DFT results

[r²SCAN] Si substituting for Ti at the Σ5 (310)[001] symmetric tilt grain boundary in rock-salt TiN, solute at the most compressed Ti site of the GB, 1 atom per 0.57 nm² (remark: not checked against measurements): E_seg vs. substitutional solute in bulk TiN (E_seg < 0: segregation favored) = -0.23 eV